Calculated properties

- La2Ir3AgSb4 (No. 115), platinum substitutional on iridium (4-fold site), 1 in 12: rev-vdW-DF2 average DOS within approximately ±0.4 eV of the Fermi level 0.436 states/eV per atom
- Ta2PdSe6 (No. 12), phosphorus substitutional on selenium (site 2 of 3), 1 in 18: r²SCAN+D3(BJ) average DOS within approximately ±0.4 eV of the Fermi level 0.217 states/eV per atom
- OsTlOCl4, P substituting for O in a sheet, 1 in 4: HSE12s+SOC average DOS within approximately ±0.4 eV of the Fermi level 0.236 states/eV per atom
- WRh3 (No. 194), niobium substitutional on rhodium, 1 in 18: r2SCAN average DOS within approximately ±0.4 eV of the Fermi level 0.716 states/eV per atom
- ScCo2C (No. 180), neutral carbon-site vacancy, 36-atom cell: PBEsol average DOS within approximately ±0.4 eV of the Fermi level 0.889 states/eV per atom, degree of spin polarisation around EF -14.83 %, net spin magnetization integrated over the cell 3.297 Bohr magnetons, maximum site-projected spin moment 0.824 Bohr magnetons
- MgPt5Ga (No. 123): r²SCAN+SOC average DOS within approximately ±0.4 eV of the Fermi level 0.732 states/eV per atom
- Co6Hf2ZrSi6 (No. 69): MS1 average DOS within approximately ±0.4 eV of the Fermi level 0.416 states/eV per atom
- UV2O6 (P-31m): PBEsol+SOC (remark: doubtful) average DOS within approximately ±0.4 eV of the Fermi level 0.712 states/eV per atom
- SrCu2O3 (No. 65), hafnium substitutional on copper, 1 in 12: PBEsol average DOS within approximately ±0.4 eV of the Fermi level 0.306 states/eV per atom
- PtPd4Cu3 (No. 51), neutral copper-site vacancy (site 1 of 3), 32-atom cell: r²SCAN+SOC average DOS within approximately ±0.4 eV of the Fermi level 0.890 states/eV per atom
- RuCo2Ni3Al6 (No. 25), copper substitutional on nickel (next to 8 Al, 5 Ni and 1 Ru), 1 in 6: HSE06 average DOS within approximately ±0.4 eV of the Fermi level 0.233 states/eV per atom, degree of spin polarisation around EF 9.31 %, net spin magnetization integrated over the cell 3.969 Bohr magnetons, maximum site-projected spin moment 1.338 Bohr magnetons
- TiCo8 (No. 139), neutral cobalt-site vacancy (next to 11 Co and 1 Ti), 27-atom cell: r2SCAN (remark: doubtful) average DOS within approximately ±0.4 eV of the Fermi level 0.772 states/eV per atom, degree of spin polarisation around EF -62.47 %, net spin magnetization integrated over the cell 35.87 Bohr magnetons, maximum site-projected spin moment 1.862 Bohr magnetons
- Mg4Ni5Sn6 (Cm), neutral Mg vacancy (site 4 of 4), 45-atom cell: PBEsol average DOS within approximately ±0.4 eV of the Fermi level 0.494 states/eV per atom
- Mg14YMn (No. 187), neutral magnesium-site vacancy (next to 10 Mg and 2 Y), 32-atom cell: AM05 average DOS within approximately ±0.4 eV of the Fermi level 0.597 states/eV per atom, degree of spin polarisation around EF -14.08 %, net spin magnetization integrated over the cell 8.078 Bohr magnetons, maximum site-projected spin moment 3.727 Bohr magnetons
- La2Pd2Cu (No. 12): HSE06 average DOS within approximately ±0.4 eV of the Fermi level 0.586 states/eV per atom
- ZrNi6Ge6 (P-31m), neutral Ge vacancy (site 2 of 3), 39-atom cell: LDA average DOS within approximately ±0.4 eV of the Fermi level 0.690 states/eV per atom
- Ca2Zn4Ga3Si (P-4m2): PBEsol average DOS within approximately ±0.4 eV of the Fermi level 0.303 states/eV per atom
- Mg14GaSn (No. 123), neutral magnesium-site vacancy (site 5 of 5), 32-atom cell: r²SCAN+rVV10 average DOS within approximately ±0.4 eV of the Fermi level 0.378 states/eV per atom
- NbMo3SSe7 (No. 156), neutral molybdenum-site vacancy (site 2 of 3), 36-atom cell: HSE03 average DOS within approximately ±0.4 eV of the Fermi level 0.332 states/eV per atom
- HfZr5N6 (No. 187): PBEsol average DOS within approximately ±0.4 eV of the Fermi level 0.252 states/eV per atom
- Ti2TaRuAl4 (No. 25), molybdenum substitutional on tantalum, 1 in 4: r²SCAN+SOC average DOS within approximately ±0.4 eV of the Fermi level 0.623 states/eV per atom
- LiAg4Zn4 (No. 139): PBEsol average DOS within approximately ±0.4 eV of the Fermi level 0.263 states/eV per atom
- La3Co2In4 (No. 143): HSE06 average DOS within approximately ±0.4 eV of the Fermi level 0.560 states/eV per atom
- Rh5Al (No. 65): HSE06 average DOS within approximately ±0.4 eV of the Fermi level 0.740 states/eV per atom